DFT results

O vacancy decorated with 2 H atoms near the amorphous ZrO2/amorphous Al2O3 interface, 0.1 Å into the amorphous Al2O3 from interface 1
functional: TASK
remark: one site in one model; the glass itself may hold the carrier; the same calculation in HSE06 missed its lab check
transition level above valence band of amorphous ZrO2 (0/-1): 4.28 eV

O interstitial near the amorphous ZrO2/amorphous SiO2 interface, 0.6 Å into the amorphous ZrO2 from interface 1, bonded to 2 O at charge +2, bonded to 2 Si + 1 Zr at charge -2
functional: HISS
remark: one site in one model; a metastable level in HSE06; includes a wider rearrangement of the stack; the defect moves or rebonds away from this site; not converged with the cell's size; its depth differs with its charge; the same calculation in HSE06 missed its lab check
transition level above valence band of amorphous ZrO2 (0/-1): 2.80 eV